Q: What does DFT (r2SCAN) give for K2AgF4 (P21/c)?
A: The K-site V_zz is -1.54 ×10²¹ V/m², the EFG asymmetry parameter η at the K site is 0.25, the magnitude of e²qQ/h at the K site is 2.25 MHz, the K NQR frequency ν_NQR (highest line) is 1.14 MHz, the Ag-site V_zz is -10.1 ×10²¹ V/m² and the EFG asymmetry parameter η at the Ag site is 0.13.

Q: What does DFT (r2SCAN) give for orthorhombic Dy2HfS5 (Pnma, orthorhombic)?
A: The Hf-site V_zz is -10.9 ×10²¹ V/m², the EFG asymmetry parameter η at the Hf site is 0.75, the magnitude of e²qQ/h at the Hf site is 885 MHz and the Hf NQR frequency ν_NQR (highest line) is 178 MHz.